With PBEsol, we obtain for Nb2CN (Imm2) a formation energy of -0.83 eV/atom.
Calculations on ZrTe (P4/nmm) with rVV10 yield a formation energy of -0.80 eV/atom.
Calculations on Pt2NiSi4 (R-3m) with WC (remark: doubtful: it includes the strain energy of another functional's geometry) yield a formation energy of -0.50 eV/atom.
Calculations on Al2SeSTe (Cc) with WC (remark: doubtful: it includes the strain energy of another functional's geometry) yield a formation energy of -0.78 eV/atom.